Simulation summary

1. diamond cubic Si [Fd-3m], Zn on Si's site next to a vacancy of Si, charge -2, spin 1, about C3v symmetry, nucleus: Si with 4 Si at 2.36 to 2.37 Å, 3.98 Å from the atom with the most spin, mean of 6 alike: PBEsol on HSE06 geometries (remark: rough, as it's sensitive to the k-mesh; the isotropic part lacks core polarization) isotropic ²⁹Si hyperfine coupling a -7.86 MHz, axial ²⁹Si hyperfine coupling b (A∥ = a + 2b) -1.50 MHz
2. NH3 attack in aqueous solution that breaks the Si–Si bond of the silicon model compound SiH3-SiH3, 3 further explicit waters, etchant at 1 mol/L, direct path with no adduct: r2SCAN-D4/SMD//B3LYP-D4 (remark: this method missed its lab check) Gibbs energy barrier at 25 °C (largest rise from the reactants or any minimum reached first) 148.6 kJ/mol, log10 of the Eyring rate per bond in s⁻¹ (25 °C, 1 mol/L of etchant) -13.2
3. pair of neutral K and Ge atoms in vacuum, lowest electronic state found, relative to the separate atoms: scalar-relativistic MP2 (remark: not checked against measurements) interaction energy (0.2 Å apart) 11247.0 eV, interaction energy (0.25 Å apart) 6870.9 eV, interaction energy (0.3 Å apart) 4441.4 eV, interaction energy (0.35 Å apart) 3031.5 eV, interaction energy (0.4 Å apart) 2169.9 eV, interaction energy (0.45 Å apart) 1596.2 eV
4. Hf1 Rh1 Si1 [Pnma], r2SCAN structure, axes b < a < c: HSE06 + Boltzmann transport with a constant mean free path (remark: not checked against measurements) transverse orbital magnetoresistance Δρ/ρ (averaged over three axes, with field times mean free path at 100 T nm) 1.1 %, transverse orbital magnetoresistance Δρ/ρ (averaged over three axes, with field times mean free path at 1000 T nm) 30 %, longitudinal orbital magnetoresistance Δρ/ρ (averaged over three axes, with field times mean free path at 100 T nm) 0.46 %, longitudinal orbital magnetoresistance Δρ/ρ (averaged over three axes, with field times mean free path at 1000 T nm) 13 %
5. W (110) surface, no adsorbates, etch step CCl4(g) → CCl (on 3 W) + 3 Cl (each on 3 W) (CCl4 breaking its C-Cl bond), 1.13 nm² cell: RPBE//r2SCAN+rVV10 (remark: not checked against measurements) reaction energy (from the separated reactants to the product) -6.71 eV
6. monoclinic ZrO2 [P21/c], Te on O's site, on the O site with 3 Zr neighbours at a mean 2.09 Å, net spin 0 μB at charge +2 and 1 μB at charge +1, in a metastable form at charge +1: r2SCAN (remark: it has rearranged away from the named sites; one charge is never the lowest (negative U); such barriers missed their lab check, and real ones can be far lower) Marcus capture barrier (electron capture at charge +2) 0.00 eV
7. Al(CH3)3F(a) → Al(CH3)3(a) + F(a) on the Ru(0001) facet: rev-vdW-DF2 (remark: this method missed its lab check; a bond is so stretched that an adsorbate may be little more than its pieces; a pose with a barely broken bond is lower; only an estimate, as no saddle converged; the top lies below the separated reactants or products) activation barrier from the adsorbed reactant 1.23 eV
8. the gas-phase ion-pair formation e⁻ + IrHF → IrF⁺ + H⁻ + e⁻: ωB97M-V//ωB97X-D3(BJ) (remark: not checked against measurements; a ground state's spin is unsure) thermochemical threshold energy at 0 K 11.42 eV
9. gas-phase reaction VO(OiPr)3 → V(O)H(OiPr)2 + Me2CO: transition-state theory on CCSD(T)//PBE0-D3(BJ) (remark: not checked against measurements) log10 of the high-pressure rate constant in s⁻¹ (200 °C) -8.3, log10 of the high-pressure rate constant in s⁻¹ (300 °C) -4.3, log10 of the high-pressure rate constant in s⁻¹ (400 °C) -1.5
10. OSG (SiCOH) with one methyl group per Si atom (modeled as Si22C22O33H66), reaction Si-CH3 + HCl → Si-Cl + CH4 of one molecule with one Si-CH3 bond, at one 1.85 Å bond picked for a low transition state, with the attacked Si bonded to 2 O and 2 C, and the leaving C to 3 H and 1 Si at angles of 111°, 111° and 113° to the bond: r2SCAN+rVV10 (remark: barely checked against measurements; the glass is a bond-switching model; probably about 0.2 eV too low, to judge by coupled cluster on molecules) transition-state energy (relative to the free gas and the empty glass) 1.15 eV, activation barrier (from the molecule's lowest state beside the bond) 1.50 eV
11. IGZO [P2/m], complex of a Ga vacancy and the H interstitial, with its cations ordered, net spin 1 μB at charge -1 and 0 μB at charge -2: HISS (remark: one charge is never the lowest (negative U); such barriers missed their lab check, and real ones can be far lower) classical capture barrier from the configuration-coordinate curves (electron capture at charge -1) 0.11 eV, Marcus capture barrier (electron capture at charge -1) 0.17 eV, Marcus capture barrier (hole capture at charge -2) 0.05 eV
12. gas-phase dissociative electron attachment e⁻ + SiF3(OtBu) → SiF3 + OtBu⁻: B2GP-PLYP-D3(BJ)//ωB97X-D3(BJ) (remark: not checked against measurements) thermochemical threshold energy at 0 K 3.69 eV
13. gaseous AlMe(iPr), name: isopropyl(methyl)aluminium: binary-encounter-Bethe (BEB) theory on Hartree-Fock orbitals with an ωB97M-V threshold (remark: not checked against measurements) electron-impact ionization rate coefficient (Maxwellian electrons, kT = 2 eV) 1.1e-15 m³/s, electron-impact ionization rate coefficient (Maxwellian electrons, kT = 3 eV) 5.5e-15 m³/s, electron-impact ionization rate coefficient (Maxwellian electrons, kT = 5 eV) 2.7e-14 m³/s, electron-impact ionization rate coefficient (Maxwellian electrons, kT = 10 eV) 1.2e-13 m³/s
14. gas-phase reaction Hf(OMe)3(OtBu) → Hf(OMe)3 + OtBu: a collision-limit estimate on ωB97M-V//PBE0-D3(BJ) (remark: not checked against measurements) log10 of an upper bound on the high-pressure rate constant in s⁻¹ (200 °C) -33.5, log10 of an upper bound on the high-pressure rate constant in s⁻¹ (300 °C) -23.9, log10 of an upper bound on the high-pressure rate constant in s⁻¹ (400 °C) -17.1
15. alpha-quartz SiO2 [P3221], As on Si's site next to As on Si's site, charge +1, spin 1/2, about C1 symmetry, nucleus: As with 4 O at 1.68 Å, part of the defect, 3.15 Å from the atom with the most spin: PBEsol on HSE06 geometries (remark: this charge is never the stable one) quadrupole coupling eQVzz/h of ⁷⁵As -28.7 MHz, net spin on the atom (in its Voronoi cell) 0.007 electrons
16. single Pt dopant replacing a host atom 2.2 Å under the Ti(0001) surface: BEEF-vdW on rescaled rev-vdW-DF2 geometries (remark: the same calculation in rev-vdW-DF2 missed its lab check on pure metals; magnetic, but relaxed without spin) substitution energy (Pt taken from solid Pt, Ti returned to solid Ti) -1.40 eV, segregation energy (from the like site 4.5 Å deep, negative if this site is favored) 0.28 eV
17. bare Mo(110), Cl atom (bonded to 3 Mo of the surface) of the adsorbed product of the step HfCl4 → HfCl3* + Cl*, coverage 0.89 per nm²: PBEsol ΔSCF on r2SCAN+rVV10 geometries (remark: not checked against measurements; the product may have lower forms) core-level Cl 2p3/2 binding-energy shift (relative to Cl bonded to Hf in gaseous HfCl4, after adding the adsorbate-free surface's work function) -1.94 eV
18. gaseous W(NO), name: nitrosyltungsten: binary-encounter-Bethe (BEB) theory on Hartree-Fock orbitals with an ωB97M-V threshold (remark: not checked against measurements; Hartree-Fock's electronic state may differ from DFT's; a ground state's spin is unsure; spin-contaminated) total electron-impact ionization cross section at 50 eV 8.33 Å², total electron-impact ionization cross section at 70 eV 8.69 Å², total electron-impact ionization cross section at 100 eV 8.47 Å², total electron-impact ionization cross section at 200 eV 6.84 Å², total electron-impact ionization cross section at 500 eV 4.11 Å², total electron-impact ionization cross section at 1000 eV 2.52 Å²
19. VO(OiPr)3 adsorbed on hydroxylated α-Al2O3(0001), with 15.3 bridging OH per nm², coverage 0.73 per nm², intact: HSE06-D3//r2SCAN+rVV10 (remark: not checked against measurements) adsorption energy (negative if bound) -1.69 eV
20. disilicon dinitride oxide [Cmc2_1], complex of a substitutional F impurity at the O site and a Si vacancy, charge -2, spin 1/2, about C1 symmetry, nucleus: N with 3 Si at 1.72 to 1.76 Å, 2.63 Å from the atom with the most spin: r2SCAN on HSE06 geometries (remark: in a test radical the isotropic part was over 25% off the all-electron value) isotropic ¹⁴N hyperfine coupling a 9.72 MHz, axial ¹⁴N hyperfine coupling b (A∥ = a + 2b) 2.99 MHz
21. Ta adatom on a free-standing 1T-SnS2 monolayer containing a single top-layer S vacancy: rev-vdW-DF2 on r2SCAN+rVV10 geometries (remark: not checked against measurements; may not be converged; a trap on the path costs more to leave) barrier to pass through the sheet from where it lands (from above) 0.15 eV, barrier to pass through the sheet from where it lands (from below) 2.91 eV
22. N_O in amorphous In-Ga-Zn-O (In:Ga:Zn = 2:2:1), at an O site originally bonded to Ga at 1.83 Å, Zn at 1.99 Å, In at 2.18 Å: HSE06 (relaxed in HSE06) (remark: a learned potential made the glass; not checked against measurements, and a related check on crystals missed; the RPA puts such levels lower in energy; one site in one model) transition level below conduction band (+1/-1) 0.83 eV
23. thermal ALD of CoAl on the Al/Co termination of CoAl(110) with CoCp(CO)2 in the first half-cycle and Al(CH3)3 in the second, doses: 10 Pa for 2 s then 100 Pa for 10 s, with 5 s purges: a mean-field microkinetic model on rev-vdW-DF2 (worse than guessing on published processes) (remark: this model missed its lab check; the model has no sink for the precursor's carbon, so any that stays limits growth; no growth of CoAl, with solid C favoured; that may be false, as this functional puts deposition too far uphill) net Al growth per cycle (400 °C) 0.00 atoms/nm², net Co growth per cycle (400 °C) 0.00 atoms/nm²
24. wurtzite beryllia, substitutional N impurity at the O site, neutral, 1 unpaired electron, 1e20 defects/cm³: PBEsol (partly with r2SCAN force constants) + T-matrix and Boltzmann transport (remark: the same calculation in r2SCAN missed its lab check; leaves out scattering by the defect's spin or reorientation) mean phonon-defect scattering rate from the mass change alone (3 THz) 0.0025 ns⁻¹, mean phonon-defect scattering rate from the mass change alone (4 THz) 0.0081 ns⁻¹, mean phonon-defect scattering rate from the mass change alone (6 THz) 0.043 ns⁻¹, mean phonon-defect scattering rate from the mass change alone (8 THz) 0.16 ns⁻¹, mean phonon-defect scattering rate from the mass change alone (12 THz) 1.3 ns⁻¹, mean phonon-defect scattering rate from the mass change alone (16 THz) 1.8 ns⁻¹
25. intermediate in the gas-phase ligand-exchange reaction GaF3 + AlH3 → GaHF2 + AlH2F, singlet, with both the old and the new bonds: PBE0-D3(BJ)//ωB97X-D3(BJ) (remark: not checked against measurements) enthalpy at 298 K relative to the separated reactants -196.8 kJ/mol
26. gas-phase ion-pair formation e⁻ + SiMe2(NCO) → SiMe(NCO)⁺ + CH3⁻ + e⁻: PBE0-D3(BJ)//ωB97X-D3(BJ) (remark: not checked against measurements) thermochemical threshold energy at 0 K 10.77 eV
27. a shorted capacitor of polar (Pca21) Hf0.5Zr0.5O2 (111) between N-ended VN(111) electrodes, 6 cation planes thick, ordered alloy, rock-salt VN strained to fit the film, abrupt single-domain model, polarization counted from cubic fluorite: RPBE on r2SCAN+rVV10 geometries (remark: not checked against measurements; the electrode is strained by up to 6.9%; an electrode reconstructed) out-of-plane electric field in the film (negative if it opposes the polarization) -0.8 MV/cm
28. gaseous LiC10H28NOSi2, the monomer of Li2(hmds)2(C4H10O)2 (C4H10O has SMILES CCOCC), from the crystal with space group P-4n2, 2 formula units per primitive cell: rev-vdW-DF2 dipole moment 7.29 D
29. gas-phase reaction InH2(nPr) → InH3 + propene: ωB97M(2)//PBE0-D3(BJ) (remark: not checked against measurements) activation enthalpy at 298 K (one step) 135.5 kJ/mol
30. gas-phase ligand exchange Ir(acac)(CO)2 + AlI3 → IrI(CO)2 + Al(acac)I2, acac: acetylacetonate: transition-state theory with Eckart tunneling on PBE0-D3(BJ)//ωB97X-D3(BJ) (remark: not checked against measurements; in ωB97M-V at 300 °C it's limited by collisions, so only an upper bound; one step's saddle wasn't found in DFT; overstated, as the saddle lies below the reactants) log10 of the rate constant in cm³ molecule⁻¹ s⁻¹ (100 °C, high-pressure limit) -9.8, log10 of the rate constant in cm³ molecule⁻¹ s⁻¹ (200 °C, high-pressure limit) -9.7, log10 of the rate constant in cm³ molecule⁻¹ s⁻¹ (300 °C, high-pressure limit) -9.7, log10 of the rate constant in cm³ molecule⁻¹ s⁻¹ (400 °C, high-pressure limit) -10.1
31. gaseous RuOBr, name: bromooxoruthenium: PBE0-D3(BJ)//ωB97X-D3(BJ) (remark: not checked against measurements; a ground state's spin is unsure) adiabatic ionization energy 9.14 eV, vertical electron affinity 1.98 eV, adiabatic electron affinity 2.49 eV
32. Ge-doped polar orthorhombic Hf0.5Zr0.5O2 (Pca2₁) with Ge on 6.25% of cation sites, stress-free, one quasi-random Hf15Zr15Ge2O64 cell, lowest unconstrained path found for polarization reversal in 32 formula units: HSE06 on r2SCAN+rVV10 geometries (remark: not checked against measurements; the saddle is unconfirmed) switching barrier 12.7 meV per formula unit